Calculations on SrMg2Ta2O8 in R3m with DFT (r2SCAN) yield a computed smallest valence-to-conduction band gap at the same k-point of 4.062 eV.
With HSE03, we obtain for SnSiO4 in Cc a computed smallest valence-to-conduction band gap at the same k-point of 4.814 eV.
Calculations on In3GaTa4O16 in C2 (in the unit cell of In3GaV4O16) with hybrid DFT (HSE06) yield a computed smallest valence-to-conduction band gap at the same k-point of 5.875 eV.
With DSH, we obtain for BaLa2SnO6 in R-3 a computed smallest valence-to-conduction band gap at the same k-point of 6.779 eV.
With evGW0@r2SCAN, we obtain for Al2SSeTe in Cm a computed smallest valence-to-conduction band gap at the same k-point of 2.715 eV.
Calculations on Be2HgZnS4 in Cm with r2SCAN0 yield a computed smallest valence-to-conduction band gap at the same k-point of 3.782 eV.
Calculations on ScPS4 in P-1 (biaxially strained by -2.25% in the (001) plane, cell otherwise fixed) with r2SCAN+D3(BJ) yield a computed smallest valence-to-conduction band gap at the same k-point of 2.123 eV.
With hybrid DFT (HSE06), we obtain for Be2Si2P3As in C2 a computed smallest valence-to-conduction band gap at the same k-point of 1.791 eV and a directionally averaged hole effective mass (harmonic mean) of 0.281 m_0.
With hybrid DFT (HSE06), we obtain for La2PdAs2 in P63/mmc (biaxial ε∥ = +3%, (0001) plane) (remark: doubtful: the gap is so narrow that the bands may be crossed or inverted) a computed smallest valence-to-conduction band gap at the same k-point of 0.835 eV.
With r2SCAN+rVV10, we obtain for C8H2Cl4O4 in C2/m a computed smallest valence-to-conduction band gap at the same k-point of 3.955 eV.
Calculations on C14H6Mn2O6 in P-1 with HSE06+D3 yield a computed smallest valence-to-conduction band gap at the same k-point of 3.952 eV.
With r2SCAN+D3(BJ), we obtain for C6I6 in P21/c a computed smallest valence-to-conduction band gap at the same k-point of 1.395 eV.
With WC, we obtain for LuIn2Ga2N5 in Immm a computed smallest valence-to-conduction band gap at the same k-point of 0.643 eV.
With r2SCAN+D3(BJ), we obtain for C6HBr2N3O6 in C2 (at 1.5 GPa) a computed smallest valence-to-conduction band gap at the same k-point of 2.604 eV.
With r2SCAN-L, we obtain for PbH4 in C2/c (at a pressure of 2 GPa) a computed smallest valence-to-conduction band gap at the same k-point of 3.907 eV.
Calculations on Al2InAs3 in Cmc21 (+1.5% [001] uniaxial strain, lateral dimensions fixed) with TASK yield a computed smallest valence-to-conduction band gap at the same k-point of 2.424 eV.
Calculations on C5H6N4O in P21 with HSE06+D3 yield a computed smallest valence-to-conduction band gap at the same k-point of 3.377 eV.
With PBE0@PBE, we obtain for GeSi7 in P-4m2 a computed smallest valence-to-conduction band gap at the same k-point of 1.830 eV.
With HSEsol, we obtain for C28H12F4N4O2S2 in P-1 (at a pressure of 3 GPa) a computed smallest valence-to-conduction band gap at the same k-point of 0.801 eV.
With r2SCAN+D3(BJ), we obtain for Hf2Sn3S2Se8 in P3m1 (biaxial ε∥ = +1.5%, (0001) plane) a computed smallest valence-to-conduction band gap at the same k-point of 1.270 eV.
Calculations on InAl4AsSb4 in Imm2 (in the unit cell of GaAl4AsSb4) with GW (G0W0 from r2SCAN) yield a computed smallest valence-to-conduction band gap at the same k-point of 2.031 eV.
With HSE06+D3(BJ), we obtain for C4H3Cl2NS in P21/c (at a pressure of 6 GPa) a computed smallest valence-to-conduction band gap at the same k-point of 3.669 eV and a directionally averaged hole effective mass (harmonic mean) of 1.593 m_0.
With HSE12, we obtain for CSe2 in R-3c a computed smallest valence-to-conduction band gap at the same k-point of 3.670 eV.
With B3LYP, we obtain for C6H8Cl2N2Ni in P2/c (at a pressure of 1.5 GPa) a computed smallest valence-to-conduction band gap at the same k-point of 3.734 eV.
Calculations on In4Ga2P5As in P3m1 ([1-100] axis strained uniaxially by +3%) with r2SCANh yield a computed smallest valence-to-conduction band gap at the same k-point of 0.846 eV.
Calculations on Sr2PbH8 in C2/m (in the unit cell of Sr2SnH8) with optB88-vdW yield a computed smallest valence-to-conduction band gap at the same k-point of 1.670 eV.
Calculations on C5H14ClN3 in P21/c with vdW-DF3-opt2 yield a computed smallest valence-to-conduction band gap at the same k-point of 4.366 eV.
Calculations on Sr2Cu2ZrSe5 in C2/m ([010] axis strained uniaxially by +1.5%) with GW (G0W0 from r2SCAN) yield a computed smallest valence-to-conduction band gap at the same k-point of 0.784 eV.
Calculations on Na3TaF8 in C2/c (biaxial ε∥ = -1%, (100) plane) with B1WC yield a computed smallest valence-to-conduction band gap at the same k-point of 6.850 eV.
Calculations on Te in R-3 with sX-LDA yield a computed smallest valence-to-conduction band gap at the same k-point of 1.216 eV. Measurements on Te (hexagonal, P3121) find a band gap of 0.32 eV (electrical conductivity).
With DFT (LDA), we obtain for Li2ZnGeS2Se2 in Fmm2 a computed smallest valence-to-conduction band gap at the same k-point of 1.213 eV.
Calculations on CaSn2O5 in C2/c with DD-PBE0 yield a computed smallest valence-to-conduction band gap at the same k-point of 3.997 eV.